Calculated properties

LiMgHgSb (F-43m) / WC / shear modulus (Hill average) 23.58 GPa / Young's modulus (Hill average) 60.81 GPa / elastic constant C11 103.3 GPa / elastic constant C12 20.48 GPa / elastic constant C44 15.88 GPa